| Compound | Symmetry | Method | ρ [g cm⁻³] | Formation energy with respect to competing phases [meV/atom] | Atomisation energy per atom [eV/atom] | Electronic density of states at the Fermi level N(E$_F$) [per eV per atom] |
|---|---|---|---|---|---|---|
| tetragonal LiSr$_2$IrO$_6$ | I4/m, no. 87 | PBE | 6.27 | -91 | 4.93 | 0.63 |
| ThFe3B2 | P6/mmm | r2SCAN | 9.51 | 125 | 5.54 | 0.83 |